Computed values

We ran AM05 on In4NAs2P (space group R3m, #160) (remark: doubtful: it includes the strain energy of another functional's geometry) and found that its formation energy per atom is 0.01 eV per atom.